Calculated properties

the gas-phase reaction MoO2(NMe2)2 → MoO2(NMe2) + NMe2
functional: CCSD(T)//PBE0-D3(BJ)
remark: not checked against measurements
bond dissociation enthalpy, ΔH_298: 329.8 kJ mol⁻¹

the gas-phase reaction Se(OSiMe3)2 → Se(OSiMe3) + OSiMe3
functional: ωB97M(2)//PBE0-D3(BJ)
remark: not checked against measurements
bond dissociation enthalpy, ΔH_298: 304.1 kJ mol⁻¹

gas-phase reaction GeH3Ph → GeH3 + Ph
functional: CCSD(T)//PBE0-D3(BJ)
remark: not checked against measurements
bond dissociation enthalpy, ΔH_298: 367.2 kJ mol⁻¹

gas-phase reaction LaCl3(NHMe2) → LaCl3 + HNMe2
functional: CCSD(T)//PBE0-D3(BJ)
remark: not checked against measurements
bond dissociation enthalpy, ΔH_298: 141.7 kJ mol⁻¹

gas-phase reaction TiCpH3 → TiCpH2 + H
functional: r2SCAN-D4//PBE0-D3(BJ)
remark: not checked against measurements
bond dissociation enthalpy, ΔH_298: 246.8 kJ mol⁻¹

the gas-phase reaction Mo(vtms)(CO)5 → Mo(CO)5 + SiMe3(vinyl), vtms: vinyltrimethylsilane
functional: PBE0-D3(BJ)
remark: this method missed its lab check
bond dissociation enthalpy, ΔH_298: 122.3 kJ mol⁻¹
reaction entropy ΔSr (298 K, 1 bar): 188 J/(mol K)

gas-phase reaction Cr(tfac)3 → Cr(tfac)2 + tfac, tfac: trifluoroacetylacetonato
functional: PBE0-D3(BJ)
remark: not checked against measurements
bond dissociation enthalpy, ΔH_298: 313.7 kJ mol⁻¹
reaction entropy ΔSr (298 K, 1 bar): 223 J/(mol K)

gas-phase reaction Cu(nacnac)(PMe3) → Cu(nacnac) + PMe3, nacnac: N,N'-dimethyl-2,4-pentanediiminato
functional: PBE0-D3(BJ)
remark: this method missed its lab check
bond dissociation enthalpy, ΔH_298: 144.7 kJ mol⁻¹
reaction entropy ΔSr (298 K, 1 bar): 159 J/(mol K)

gas-phase reaction PH2Br → PH2 + Br
functional: PBE0-D3(BJ)
bond dissociation enthalpy, ΔH_298: 269.1 kJ mol⁻¹
reaction entropy ΔSr (298 K, 1 bar): 120 J/(mol K)

gas-phase reaction AlCl2(Me-amd) → AlCl2 + Me-amd, Me-amd: N,N'-dimethylacetamidinato
functional: r2SCAN-D4//PBE0-D3(BJ)
remark: not checked against measurements
bond dissociation enthalpy, ΔH_298: 489.0 kJ mol⁻¹

gas-phase reaction WOF4 → WF4 + O
functional: ωB97M-V//PBE0-D3(BJ)
remark: not checked against measurements
bond dissociation enthalpy, ΔH_298: 666.0 kJ mol⁻¹
reaction free energy at 298 K and 1 bar: 621 kJ mol⁻¹
reaction free energy at 500 K and 1 bar: 590 kJ mol⁻¹
reaction free energy at 700 K and 1 bar: 559 kJ mol⁻¹

gas-phase reaction Rh(thd)3 → Rh(thd)2 + thd, thd: 2,2,6,6-tetramethyl-3,5-heptanedionato
functional: PBE0-D3(BJ)
remark: not checked against measurements
bond dissociation enthalpy, ΔH_298: 303.0 kJ mol⁻¹
reaction entropy ΔSr (298 K, 1 bar): 262 J/(mol K)

gas-phase reaction GaCpCl2 → GaCl2 + Cp
functional: ωB97M-V//PBE0-D3(BJ)
remark: not checked against measurements
bond dissociation enthalpy, ΔH_298: 254.0 kJ mol⁻¹
reaction free energy at 298 K and 1 bar: 197 kJ mol⁻¹
reaction free energy at 500 K and 1 bar: 158 kJ mol⁻¹
reaction free energy at 700 K and 1 bar: 119 kJ mol⁻¹

the gas-phase reaction Ge(OiPr)2 → Ge(OiPr) + OiPr
functional: ωB97M-V//PBE0-D3(BJ)
remark: not checked against measurements
bond dissociation enthalpy, ΔH_298: 389.8 kJ mol⁻¹
reaction free energy at 298 K and 1 bar: 335 kJ mol⁻¹
reaction free energy at 500 K and 1 bar: 295 kJ mol⁻¹
reaction free energy at 700 K and 1 bar: 255 kJ mol⁻¹

gas-phase reaction SnF4(SMe2) → SnF4 + Me2S
functional: r2SCAN-D4//PBE0-D3(BJ)
remark: not checked against measurements
bond dissociation enthalpy, ΔH_298: 104.5 kJ mol⁻¹

gas-phase reaction TaO(NH2)3 → TaO(NH2)2 + NH2
functional: CCSD(T)//PBE0-D3(BJ)
remark: not checked against measurements; a structure keeps a stray imaginary mode
bond dissociation enthalpy, ΔH_298: 424.1 kJ mol⁻¹